First-principles data

R3m-structured InGaZnO4 with 7.7×10²⁰ Zr atoms per cubic centimeter in place of 6.25% of its Zn atoms, Ga and Zn ordered into separate layers, periodic impurities in the neutral charge state, lattice vectors from r2SCAN before doping, SOC off
functional: TASK on r2SCAN geometries
remark: not checked against measurements
rigid-band EF − E_CBM of the pure host at equal electron concentration: 1.326 eV
Fermi-level DOS of the undoped crystal in the rigid-band approximation (RBA) at the same electron density n: 2.2e+21 per eV per cm³

β-Ga2O3 (C2/m) with Br on 2.78% of the O sites (1.6×10²¹ cm⁻³), periodic array of neutral dopants, site beside 3 Ga (1 of them tetrahedral), at the undoped r2SCAN lattice, no spin-orbit coupling
functional: LAK on r2SCAN geometries
remark: not checked against measurements; forms that distort the whole host were lower
rigid-band EF − E_CBM of the pure host at equal electron concentration: 1.339 eV
Fermi-level DOS of the undoped crystal in the rigid-band approximation (RBA) at the same electron density n: 2.3e+21 per eV per cm³